First-principles data

Compound & Symmetry & Functional & Mean separation ⟨d⟩ between germanium and its 9 closest neighbors [angstrom] & Mean separation ⟨d⟩ between silicon and its 9 closest neighbors [angstrom] \\
\hline
Ge3 Hf4 Si1 & Pm & r2SCAN meta-GGA & 2.754 & 2.720 \\